Calculated properties

VGeP (P4/nmm) was studied in DFT-PBEsol, where its elastic constant C33 equals 395.4 GPa, its elastic constant C44 equals 86.88 GPa, its Poisson's ratio (Hill average) equals 0.211, its longitudinal speed of sound in a polycrystal equals 7.137 km/s, its transverse speed of sound in a polycrystal equals 4.317 km/s and its elastic Debye temperature equals 591.3 K. Ru2AgGa4 (I4/mmm) was studied in DFT-PBEsol, where its elastic constant C33 equals 254.3 GPa, its elastic constant C44 equals 75.58 GPa and its Poisson's ratio (Hill average) equals 0.350. Within rVV10, GeSnS2Te2 (P3m1) is found to have an elastic constant C33 of 32.84 GPa, an elastic constant C44 of 5.11 GPa and a Poisson's ratio (Hill average) of 0.376. V3S2 (I4/mmm) was studied in HSE06+D3(BJ) (remark: doubtful: it relaxed to a cell whose proportions differ from the given one's by over 8%), where its elastic constant C33 equals 173.9 GPa, its elastic constant C44 equals 71.04 GPa and its Poisson's ratio (Hill average) equals 0.186. Ru3LiSi2 (P4/mmm) was studied in DFT-PBEsol, where its elastic constant C33 equals 222.3 GPa, its elastic constant C44 equals 89.55 GPa, its Drude plasma energy (mean over directions) equals 6.745 eV, its Drude plasma energy (in the basal plane) equals 7.537 eV, its Drude plasma energy (along c) equals 4.783 eV and its resistivity times mean free path, ρλ (mean over directions) equals 6.876 10⁻¹⁶ Ω m². NbNi4 (I4/m) was studied in hybrid DFT (HSE06), where its elastic constant C33 equals 289.6 GPa, its elastic constant C44 equals 111.7 GPa, its Poisson's ratio (Hill average) equals 0.347, its longitudinal speed of sound in a polycrystal equals 5.892 km/s, its transverse speed of sound in a polycrystal equals 2.854 km/s and its elastic Debye temperature equals 420.8 K. SrLa2InN (P4/mmm) was studied in DFT-PBEsol, where its elastic constant C33 equals 104.4 GPa, its elastic constant C44 equals 37.28 GPa, its Drude plasma energy (mean over directions) equals 2.502 eV, its Drude plasma energy (along c) equals 2.533 eV, its resistivity times mean free path, ρλ (mean over directions) equals 26.53 10⁻¹⁶ Ω m² and its resistivity times mean free path, ρλ (in the basal plane) equals 27.32 10⁻¹⁶ Ω m². W4MoC4 (I4/m) was studied in DFT-PBEsol, where its elastic constant C33 equals 664.9 GPa, its elastic constant C44 equals 158.0 GPa, its Poisson's ratio (Hill average) equals 0.266, its longitudinal speed of sound in a polycrystal equals 6.047 km/s, its transverse speed of sound in a polycrystal equals 3.416 km/s and its elastic Debye temperature equals 510.3 K. Within DFT-PBEsol, La2Sc2Ge2N (I4/mmm) is found to have an elastic constant C33 of 154.0 GPa, an elastic constant C44 of 34.27 GPa, a Poisson's ratio (Hill average) of 0.244, a longitudinal speed of sound in a polycrystal of 5.146 km/s, a transverse speed of sound in a polycrystal of 2.994 km/s and an elastic Debye temperature of 356.1 K. WS2O (P6/mmm) was studied in DFT-PBEsol, where its elastic constant C33 equals 403.6 GPa, its elastic constant C44 equals 34.06 GPa, its highest zone-centre vibration of the computed cell equals 587.4 cm⁻¹, its Poisson's ratio (Hill average) equals 0.242, its longitudinal speed of sound in a polycrystal equals 6.231 km/s and its transverse speed of sound in a polycrystal equals 3.635 km/s. LaPd2Ga (P63/mmc) was studied in DFT-PBEsol, where its elastic constant C33 equals 119.5 GPa, its elastic constant C44 equals 29.92 GPa, its Poisson's ratio (Hill average) equals 0.343, its longitudinal speed of sound in a polycrystal equals 4.040 km/s, its transverse speed of sound in a polycrystal equals 1.976 km/s and its elastic Debye temperature equals 243.8 K. CsInS2 (I-4m2) was studied in DFT-PBEsol, where its elastic constant C33 equals 55.84 GPa, its elastic constant C44 equals 20.59 GPa, its Poisson's ratio (Hill average) equals 0.269, its longitudinal speed of sound in a polycrystal equals 3.626 km/s, its transverse speed of sound in a polycrystal equals 2.038 km/s and its elastic Debye temperature equals 221.0 K.